Computed values

La3Tl3S3TeSe2 in #8 | WC (remark: doubtful: it includes the strain energy of another functional's geometry) | alloy formation enthalpy from the R3m parent compounds LaTlSSe and LaTlSTe: 3.796 meV atom⁻¹